compound  symmetry  system  method  remark  mean electron mass [m_e]  experiment
trigonal SnSi5C6  P3m1  -  DFT-PBEsol  -  0.44  -
monoclinic In4SeS3  Pm  strained +2.4% in shear between [001] and [010]  WC  doubtful: the k-points may have missed a band edge, or a crossing of bands  0.31  -
Zn2Cd4SeTe5  Pmm2  +2.4% biaxial strain in the (010) plane, other dimensions held  DFT (LDA)  -  0.04  -
tetragonal SrMg2PAs  P4mm  -  WC  -  0.36  -
tetragonal BaHfO2S  P4mm  -  DFT-PBE  -  0.57  -
CdInAlS4  -  free-standing 2D crystal  DFT-PBE  -  0.21  -
orthorhombic CsAlSiO4  Pnc2  -  DFT (LDA)  -  0.43  -
TiSiN2O  Cm  -  DFT-PBEsol  -  1.72  -
moschelite (dimercury diiodide)  -  under uniaxial strain of +1.5% in the [100] direction  DFT (LDA)  -  0.15  -
orthorhombic chromic anhydride  Ama2  -  optB88-vdW  doubtful  6.17  -
tetragonal perovskite barium metatitanate  -  ε_biax = -3% in the (100) plane  DFT (LDA)  doubtful  0.52  BaTiO3 (P4mm): electron mass = 6.5 m_e (n-type)
orthorhombic MgZnSn4O10  Amm2  ε_biax = +1% in the (001) plane  DFT-PBEsol  -  0.24  -
orthorhombic GeSi2O6  C222  pressurized to 3 GPa  PW91  -  0.56  -
orthorhombic NaLaZr2O6  Pmma  (010) plane strained biaxially by +3.6%, remaining dimensions unchanged  DFT-PBE  doubtful  0.81  -
tetragonal lanthanum oxide iodide  P4/nmm  -  DFT-PBE  -  0.82  -
rhombohedral RuFe3C4  R3  ε_biax = -0.75% in the (11-20) plane  AM05  doubtful: the gap is so narrow that the bands may be inverted  1.31  -
buetschliite (K2CaC2O6)  -  under uniaxial strain of +4.5% in the [1-100] direction  DFT-PBEsol  -  0.85  -
orthorhombic MgCd2ZnSe4  Amm2  -  DFT-PBEsol  -  0.09  -
LiBF4  Cmcm  -  RPBE  -  0.73  -
monoclinic Al8Te2Se3S3  Cm  ε_biax = -1.5% in the (100) plane  r2SCAN+D3(BJ)  -  0.49  -
wurtzite aluminum monophosphide  -  -  DFT-PBE  -  0.33  -
tetragonal BST 50/50  P4/mmm  under uniaxial strain of +0.75% in the [001] direction  DFT-PBE  -  0.59  -
orthorhombic CsYHgSe3  Cmcm  ε_biax = +2% in the (001) plane  DFT-PBEsol  -  0.21  -
rhombohedral yttrium sesquioxide  R-3c  ε_biax = +1.5% in the (0001) plane  DFT-PBEsol  -  0.48  -
tetragonal GeSi5N8  I-4  ε_biax = +1% in the (110) plane  GFN1-xTB (tight binding)  -  0.88  -
tetragonal ScGaB2N4  P-42m  -  DFT-PBEsol  -  1.12  -
rhombohedral KBe2BO3F2  R32  -  DFT-PBEsol  -  0.58  -
rhombohedral tetraaluminium tricarbide  -  ε_biax = +4.5% in the (0001) plane  DFT-r2SCAN  -  0.30  -
orthorhombic Ga2AlN3  Imm2  -  DFT-PBEsol  -  0.21  -
hexagonal RbNaBeF4  P63  in the unit cell of KNaBeF4  MS2  -  0.62  -
tetragonal Sr2HfSnO6  P4/mmm  pressurized to 4 GPa  DFT-r2SCAN  -  0.34  -
orthorhombic Pb2SbTaO6  Amm2  -  DFT-PBEsol  -  0.62  -